Computed values

Within DFT (r2SCAN), Ga substituting for Pt in Mg4Pt2PdAu [R-3m] (1 in 8) is found to have a cell parameter a of 4.503 Å, a cell parameter along the c axis of 22.09 Å, a doped-site bond distance d$_{avg}$, averaged over the 8 nearest neighbours of 2.828 Å and a change in average atomic volume of 0.965 %.
Within DFT (PBEsol), Fe substituting for Co (next to 9 Co and 3 Cu) in Co4Ag5Cu3 [P3m1] (8.33% Fe) is found to have a cell parameter a of 2.676 Å, a cell parameter along the c axis of 26.01 Å, a doped-site bond distance d$_{avg}$, averaged over the 12 nearest neighbours of 2.583 Å and a change in average atomic volume of 0.310 %.
Within DFT (r2SCAN), CuCrGeS$_{4}$ [No. 12] is found to have a cell parameter a of 12.09 Å, a unit-cell parameter b of 7.083 Å and a cell parameter along the c axis of 6.976 Å.
Within DFT (r2SCAN), the point defect P$_{\mathrm{As}}$ in Sr$_{2}$Mn$_{3}$As$_{2}$O$_{2}$ [No. 12] (on 1 of 8 sublattice sites) is found to have a cell parameter a of 5.821 Å, a unit-cell parameter b of 5.823 Å, a cell parameter along the c axis of 9.955 Å, a doped-site bond distance d$_{avg}$, averaged over the 4 nearest neighbours of 2.514 Å and a change in average atomic volume of -0.495 %.
Sr substituting for Ca in Ca2Ni4InSb3 [C222] (1 in 6) was studied in DFT (r2SCAN), where its cell parameter a equals 6.173 Å, its unit-cell parameter b equals 6.179 Å, its cell parameter along the c axis equals 10.29 Å, its doped-site bond distance d$_{avg}$, averaged over the 16 nearest neighbours equals 3.372 Å and its change in average atomic volume equals 0.875 %.
Mo$_{6}$SnSe$_{8}$ (molybdenum tin selenide) [No. 148] was studied in DFT (r2SCAN), where its cell parameter a equals 9.627 Å and its cell parameter along the c axis equals 11.94 Å. As measured, it has a = 9.56, c = 11.83 Å (rhombohedral, hexagonal axes).
the Nb-Pd compound NbPd$_{3}$ [No. 194] was studied in DFT (r2SCAN), where its cell parameter a equals 5.509 Å, its cell parameter along the c axis equals 4.656 Å, its ρ equals 11.19 g/cc, its avg. NN distance r$_{NN}$ equals 2.738 Å and its average distance between Nb and its 12 nearest neighbours equals 2.783 Å.
Within hybrid DFT (HSE06), the point defect Au$_{\mathrm{Ga}}$ (site 1 of 2) in hexagonal digallium trisulfide [No. 169] (on 1 of 12 sublattice sites) is found to have a cell parameter a of 6.523 Å, a cell parameter along the c axis of 18.25 Å, a doped-site bond distance d$_{avg}$, averaged over the 4 nearest neighbours of 2.636 Å and a change in average atomic volume of 0.547 %.
Ag$_{2}$SbS$_{3}$ [No. 44] was studied in DFT (r2SCAN), where its cell parameter a equals 4.645 Å, its unit-cell parameter b equals 11.95 Å, its cell parameter along the c axis equals 5.218 Å, its ρ equals 4.972 g/cc, its avg. NN distance r$_{NN}$ equals 2.470 Å and its smallest interatomic separation equals 2.397 Å.
The point defect B$_{\mathrm{C}}$ (next to 3 Ti and 3 V) in Ti$_{4}$VAl$_{2}$C$_{3}$ (titanium vanadium aluminum carbide) [No. 166] (on 1 of 12 sublattice sites) was studied in DFT (r2SCAN), where its cell parameter a equals 3.046 Å, its cell parameter along the c axis equals 47.99 Å, its doped-site bond distance d$_{avg}$, averaged over the 6 nearest neighbours equals 2.129 Å and its change in average atomic volume equals 0.547 %.
The point defect Hf$_{\mathrm{Ca}}$ in orthorhombic perovskite calcium zirconium trioxide (on 1 of 8 sublattice sites) was studied in DFT (r2SCAN), where its cell parameter a equals 5.766 Å, its unit-cell parameter b equals 8.004 Å, its cell parameter along the c axis equals 5.555 Å, its doped-site bond distance d$_{avg}$, averaged over the 8 nearest neighbours equals 2.365 Å and its change in average atomic volume equals -0.621 %.
Within DFT (r2SCAN), ScCu9Al2 [C2/m] is found to have a cell parameter a of 8.338 Å, a unit-cell parameter b of 4.814 Å and a cell parameter along the c axis of 8.347 Å.